Computed values

The Li_Ge defect in GeO8Zr3 (space group I-42m, tetragonal) (site fraction 1/4) was studied in HSE06, where its substitution energy equals 7.96 eV.
The Y_Lu defect in M'-type LuO4Ta (site fraction 1/4) was studied in GAM (remark: doubtful: it includes the strain energy of another functional's geometry), where its substitution energy equals -0.29 eV.
The Ta_Lu defect in β-Lu2O7Si2 (site fraction 1/6) was studied in r2SCAN+D3(BJ), where its substitution energy equals 5.82 eV.
The Ni_Sn defect in chalcopyrite As2CdSn (site fraction 1/8) was studied in r2SCAN, where its substitution energy equals 1.57 eV.
The Br_Se defect in Cu2HgSeSnTe3 (space group Cm, monoclinic) (site fraction 1/4) was studied in GAM (remark: doubtful: it includes the strain energy of another functional's geometry), where its substitution energy equals -0.20 eV.
The C_As defect (next to 3 As and 1 Fe) in As4Fe (space group C2/m, monoclinic) (site fraction 1/24) was studied in SCAN+rVV10 (remark: doubtful: it includes the strain energy of another functional's geometry), where its substitution energy equals 3.16 eV.
Within HSE06, the C_As defect (site 1 of 2) in AsCaSe3 (space group P1, triclinic) (site fraction 1/6) (remark: doubtful: it includes the strain energy of another functional's geometry) is found to have a substitution energy of 3.26 eV.
The Mn_Co defect (6-fold site) in Co2In4Sc3 (space group P-6, hexagonal) (site fraction 1/6) was studied in rVV10, where its substitution energy equals 0.71 eV.
The Pb_Hf defect in HfN6NbTi4 (space group P4mm, tetragonal) (site fraction 1/4) was studied in PET-OMAD-S (machine-learned potential), where its substitution energy equals 7.23 eV.
Ag substituting for Rh in Y3RhSi3 (space group P-1) (1 in 4) was studied in SOGGA11, where its substitution energy equals 1.74 eV.
The W_Hf defect in ordered Hf0.25Zr0.25Ti0.5N (space group R-3m, rhombohedral) (site fraction 1/4) was studied in PBEsol, where its substitution energy equals 3.35 eV.
The Mo_Hf defect (13-fold site) in Hf3Te2 (space group I4/mmm, tetragonal) (site fraction 1/15) was studied in PET-MAD-S 1.6 (machine-learned potential) (remark: doubtful: it includes the strain energy of another functional's geometry), where its substitution energy equals 1.42 eV.
Ta substituting for Ti in TiNb2 (space group I4/mmm) (1 in 9) was studied in optB86b-vdW (remark: doubtful: it includes the strain energy of another functional's geometry), where its substitution energy equals -0.11 eV.
Within PBEsol, the Sb_Te defect (site 3 of 8) in ordered Cd0.125Hg0.875Te (space group Cm, monoclinic) (site fraction 1/24) is found to have a substitution energy of 0.80 eV.
The C_N defect (next to 5 Hf and 1 Ti) in Hf2N3Ti (space group P21/m, monoclinic) (site fraction 1/12) was studied in MACE-MPA-0 (machine-learned potential), where its substitution energy equals 1.27 eV.
Within r2SCAN, the Mo_Ta defect in GeTaW (space group P31m, trigonal) (site fraction 1/9) is found to have a substitution energy of 0.92 eV.
Within PET-MAD-S 1.6 (machine-learned potential), Ba substituting for Sr in SrCa2Zn2 (space group C2/m) (1 in 5) is found to have a substitution energy of 0.03 eV.
Within r2SCAN, Si substituting for Zn in ZnGeO3 (space group Pnma) (1 in 8) is found to have a substitution energy of 2.49 eV.
Within PBEsol, the Rh_Co defect (site 2 of 4) in Co8MoNb2Ta (space group P3m1, trigonal) (site fraction 1/24) is found to have a substitution energy of 0.00 eV.
Within LDA, the Y_Hf defect in Hf2S (space group P63/mmc, hexagonal) (site fraction 1/16) (remark: doubtful: it includes the strain energy of another functional's geometry) is found to have a substitution energy of 0.16 eV.
Within LDA, the Hg_Ga defect (next to 4 As) in ordered In0.5Ga0.5As0.75Sb0.25 (space group Pmm2, orthorhombic) (site fraction 1/8) is found to have a substitution energy of 0.89 eV.
Within r2SCAN, Cl substituting for S in Cd4STe3 (space group Pmm2) (1 in 4) is found to have a substitution energy of 0.63 eV.
The As_Sn defect in GaMg6Sn (space group P4/mmm, tetragonal) (site fraction 1/8) was studied in LDA (remark: doubtful: it includes the strain energy of another functional's geometry), where its substitution energy equals -0.20 eV.
The Se_S defect in ordered Mg0.25Hg0.25Zn0.5S (space group I-42m, tetragonal) (site fraction 1/16) was studied in optB88-vdW (remark: doubtful: it includes the strain energy of another functional's geometry), where its substitution energy equals 0.47 eV.
Within r2SCAN+rVV10, Au substituting for Pd in CaPd4Ge2 (space group P42/mnm) (1 in 16) is found to have a substitution energy of 0.59 eV.
Zn substituting for Ga (site 1 of 3) in In4Ga3AlSb8 (space group Pm) (1 in 6) was studied in PBEsol, where its substitution energy equals 0.30 eV.
The N_O defect in NiO6RaSrW (space group F-43m, cubic) (site fraction 1/24) was studied in r2SCAN+rVV10 (remark: not the ground state; doubtful: it includes the strain energy of another functional's geometry), where its substitution energy equals 4.82 eV.
The Cd_Ge defect in GeMg2O4 (space group Fd-3m, cubic) (site fraction 1/8) was studied in HSE06 (remark: doubtful: it includes the strain energy of another functional's geometry), where its substitution energy equals 7.96 eV.
Within r2SCAN+rVV10, Al substituting for Pb in Sr2CaPbSe4 (space group P2/m) (1 in 4) is found to have a substitution energy of 1.32 eV.
V substituting for Zn (site 3 of 3) in alpha-Zn3P2 (space group P42/nmc) (1 in 24) was studied in PBEsol, where its substitution energy equals 0.68 eV.
The N_S defect (next to 1 Cu and 3 In) in CuInS2 (space group R3m, rhombohedral) (site fraction 1/14) was studied in r2SCAN+SOC, where its substitution energy equals 1.33 eV.
Within r2SCAN, the Cd_Mg defect (site 2 of 3) in CaMg5Pt6 (space group Cmmm, orthorhombic) (site fraction 1/15) is found to have a substitution energy of 0.76 eV.